Simulation summary

beta-silicon nitride, carbon interstitial (C_i), charge +3, spin 1/2, about Cs symmetry, nucleus: N with 1 C at 1.43 Å and 3 Si at 1.86 to 1.89 Å, 1.43 Å from the atom with the most spin, mean of 2 alike by DFT-HSE06 → principal ¹⁴N hyperfine value (smallest in size) 3.11 MHz, principal ¹⁴N hyperfine value (middle in size) 3.90 MHz, principal ¹⁴N hyperfine value (largest in size) 13.3 MHz, core-polarization part of the isotropic ¹⁴N hyperfine coupling -1.88 MHz
Si2N2O (Cmc21), Ge on Si's site, charge -1, spin 1/2, about C1 symmetry, nucleus: N with 2 Si at 1.70 Å and 1 Ge at 1.93 Å, 1.93 Å from the atom with the most spin by DFT-HSE06 (remark: this charge is never the stable one) → principal ¹⁴N hyperfine value (smallest in size) 11.0 MHz, principal ¹⁴N hyperfine value (middle in size) 11.1 MHz, principal ¹⁴N hyperfine value (largest in size) 14.0 MHz, core-polarization part of the isotropic ¹⁴N hyperfine coupling -0.51 MHz